With DFT (PBE), we obtain for V$_2$Sn$_3$S$_2$Se$_8$ [P3m1] a density of electronic states g(E) within roughly 0.4 eV on either side of the Fermi level of 0.414 states/eV per atom, a spin polarisation in the vicinity of the Fermi level of 70.68 % and a largest single-site spin moment (m$_{max}$) of 1.695 Bohr magnetons.
With WC, we obtain for Fe$_3$Zr$_2$Ge [P6$_3$/mmc] a density of electronic states g(E) within roughly 0.4 eV on either side of the Fermi level of 0.668 states/eV per atom, a spin polarisation in the vicinity of the Fermi level of -8.41 % and a largest single-site spin moment (m$_{max}$) of 1.679 Bohr magnetons.
With DFT (PBEsol), we obtain for RuTa2NbO8 [Cmmm] a density of electronic states g(E) within roughly 0.4 eV on either side of the Fermi level of 0.230 states/eV per atom.
Calculations on AuCuSn2 [P3m1] with PW91 yield a density of electronic states g(E) within roughly 0.4 eV on either side of the Fermi level of 0.351 states/eV per atom.
With SCAN, we obtain for Hf$_5$N$_5$O$_2$ [C2/m] (-1.5% strain applied along the [010] axis) a density of electronic states g(E) within roughly 0.4 eV on either side of the Fermi level of 0.092 states/eV per atom.
Calculations on InB$_2$P$_3$ [P-6m2] with r2SCAN+D3(BJ) yield a density of electronic states g(E) within roughly 0.4 eV on either side of the Fermi level of 0.272 states/eV per atom.
With rSCAN, we obtain for Mn$_2$Ti [P6$_3$/mmc] (uniaxial strain ∥ [1-100]: +3%, transverse dimensions constant) a density of electronic states g(E) within roughly 0.4 eV on either side of the Fermi level of 1.227 states/eV per atom.
With r2SCAN meta-GGA, we obtain for Mo$_2$ZrHfO$_8$ [C222] a density of electronic states g(E) within roughly 0.4 eV on either side of the Fermi level of 0.248 states/eV per atom, a spin polarisation in the vicinity of the Fermi level of 94.11 % and a largest single-site spin moment (m$_{max}$) of 1.818 Bohr magnetons.
Calculations on Hf4Zr3N7 [R-3m] with r2SCAN meta-GGA yield a density of electronic states g(E) within roughly 0.4 eV on either side of the Fermi level of 0.290 states/eV per atom.
Calculations on Hf$_4$CuLiS$_8$ [F-43m] with DFT (PBE) yield a density of electronic states g(E) within roughly 0.4 eV on either side of the Fermi level of 0.356 states/eV per atom.
With r2SCAN meta-GGA, we obtain for GaSc$_3$Cu$_2$O$_8$ [R-3m] (under biaxial strain of +1.5% in the (11-20) plane) (remark: doubtful: the cells may differ in a second way, such as a distortion that only some of them made, so their differences needn't come from the stated change) a density of electronic states g(E) within roughly 0.4 eV on either side of the Fermi level of 0.237 states/eV per atom, a spin polarisation in the vicinity of the Fermi level of -91.99 %, a largest single-site spin moment (m$_{max}$) of 0.691 Bohr magnetons, an E(ε) − E(0) of 9.346 meV per atom and an average in-plane stress (σ$_{xx}$ + σ$_{yy}$)/2 (tensile > 0) of 0.124 GPa.
With DFT (PBE), we obtain for Nb$_4$Ta$_3$ZrN$_8$ [P3m1] (under biaxial strain of -1% in the (0001) plane) a density of electronic states g(E) within roughly 0.4 eV on either side of the Fermi level of 0.230 states/eV per atom, an E(ε) − E(0) of 5.053 meV per atom and an average in-plane stress (σ$_{xx}$ + σ$_{yy}$)/2 (tensile > 0) of -7.290 GPa.
Calculations on ReWO$_6$ [Pmma] (+2% strain applied along the [100] axis) with DFT (PBEsol) yield a density of electronic states g(E) within roughly 0.4 eV on either side of the Fermi level of 0.136 states/eV per atom, an E(ε) − E(0) of 3.908 meV per atom and an axial stress under uniaxial loading (tensile positive) of 4.687 GPa.
Calculations on Co$_7$Ti$_4$Ge$_3$Si$_3$ [R3m] (under biaxial strain of -1% in the (0001) plane) with DFT (PBEsol) (remark: doubtful: the average over energy may be far from the value at the Fermi level itself, and can even change the other way) yield a density of electronic states g(E) within roughly 0.4 eV on either side of the Fermi level of 0.738 states/eV per atom.
With WC, we obtain for GaFe$_2$Mn [I4/mmm] (+2.25% (001) biaxial strain, out-of-plane dimension fixed) a density of electronic states g(E) within roughly 0.4 eV on either side of the Fermi level of 0.881 states/eV per atom and a largest single-site spin moment (m$_{max}$) of 2.299 Bohr magnetons.
Calculations on Ni$_4$CoSi$_{10}$ [R-3m] (uniaxial strain ∥ [0001]: +1.5%, transverse dimensions constant) with rev-vdW-DF2 yield a density of electronic states g(E) within roughly 0.4 eV on either side of the Fermi level of 0.251 states/eV per atom.
Calculations on NbMoAl10 [R-3] (-3% uniaxial strain along [0001]) with DFT (PBEsol) yield a density of electronic states g(E) within roughly 0.4 eV on either side of the Fermi level of 0.204 states/eV per atom, an E(ε) − E(0) of 11.43 meV per atom and an axial stress under uniaxial loading (tensile positive) of -7.858 GPa.
With r2SCAN+D3(BJ), we obtain for ReMo$_2$WS$_8$ [Cm] a density of electronic states g(E) within roughly 0.4 eV on either side of the Fermi level of 0.228 states/eV per atom.
With rev-vdW-DF2, we obtain for Si$_2$Ge$_2$SSe$_7$ [Cm] (remark: doubtful) a density of electronic states g(E) within roughly 0.4 eV on either side of the Fermi level of 0.226 states/eV per atom.
Calculations on CuAu-type PtNi (ferromagnetic (001) planes stacked antiferromagnetically) with DFT (PBEsol) (remark: doubtful) yield a density of electronic states g(E) within roughly 0.4 eV on either side of the Fermi level of 1.725 states/eV per atom.
Calculations on Rh$_5$B$_4$ [P6$_3$/mmc] (under an applied pressure of 5 GPa) with DFT (PBE) (remark: doubtful) yield a density of electronic states g(E) within roughly 0.4 eV on either side of the Fermi level of 0.327 states/eV per atom.
With DFT (PBE), we obtain for In$_9$NiCoK [P-6m2] (under biaxial strain of +1.2% in the (10-10) plane) (remark: doubtful: the k-mesh, or the interpolation on it, may be too coarse) a density of electronic states g(E) within roughly 0.4 eV on either side of the Fermi level of 0.335 states/eV per atom.
Calculations on MnSe$_2$ [Pa-3] (ISPIN = 1) with DFT-LDA (remark: doubtful) yield a density of electronic states g(E) within roughly 0.4 eV on either side of the Fermi level of 1.320 states/eV per atom.
Calculations on NbFeO$_2$Se$_2$ [P2/m] (spin-polarized, FM) with DFT (PBEsol) yield a density of electronic states g(E) within roughly 0.4 eV on either side of the Fermi level of 0.570 states/eV per atom, a spin polarisation in the vicinity of the Fermi level of -31.50 % and a largest single-site spin moment (m$_{max}$) of 2.964 Bohr magnetons.
With DFT (PBE), we obtain for HfVN2 [P-6m2] a density of electronic states g(E) within roughly 0.4 eV on either side of the Fermi level of 0.492 states/eV per atom.
With DFT (PBE), we obtain for Co2SiO4 [Fd-3m] (-1% uniaxial strain along [001]) a density of electronic states g(E) within roughly 0.4 eV on either side of the Fermi level of 0.593 states/eV per atom, a spin polarisation in the vicinity of the Fermi level of -97.78 %, a largest single-site spin moment (m$_{max}$) of 2.592 Bohr magnetons, an E(ε) − E(0) of 0.691 meV per atom and an axial stress under uniaxial loading (tensile positive) of -2.190 GPa. When unstrained Co2SiO4 (olivine, Pnma) is measured, the ordered moment is 3.37 μB (single crystal, for Co, 2.5 K, Co2 site (x,1/4,z), total moment, single-crystal neutron diffraction).
Calculations on VNbTi$_2$Si$_8$ [C222] with rev-vdW-DF2 yield a density of electronic states g(E) within roughly 0.4 eV on either side of the Fermi level of 0.327 states/eV per atom.
Calculations on Nb$_5$O$_{12}$ [C2] (under biaxial strain of +1.6% in the (100) plane) with DFT (PBE) (remark: doubtful: the average over energy may be far from the value at the Fermi level itself, and can even change the other way) yield a density of electronic states g(E) within roughly 0.4 eV on either side of the Fermi level of 0.265 states/eV per atom.
Calculations on WS3 [P6/mmm] with PW91 yield a density of electronic states g(E) within roughly 0.4 eV on either side of the Fermi level of 0.514 states/eV per atom.
Calculations on ordered Zr$_{0.125}$Hf$_{0.875}$Si [Pmmm] with MS2 yield a density of electronic states g(E) within roughly 0.4 eV on either side of the Fermi level of 0.494 states/eV per atom.
With DFT (PBEsol), we obtain for Ni$_5$Pt$_4$Fe$_3$ [Pmmm] (uniaxial strain ∥ [001]: +2.4%, transverse dimensions constant) a density of electronic states g(E) within roughly 0.4 eV on either side of the Fermi level of 0.964 states/eV per atom, a spin polarisation in the vicinity of the Fermi level of -49.65 %, a largest single-site spin moment (m$_{max}$) of 3.035 Bohr magnetons, an E(ε) − E(0) of 6.899 meV per atom and an axial stress under uniaxial loading (tensile positive) of 7.415 GPa.
With DFT (PBEsol), we obtain for Th2Zn17 [R-3m] (on the lattice of Th2Co17) a density of electronic states g(E) within roughly 0.4 eV on either side of the Fermi level of 0.185 states/eV per atom.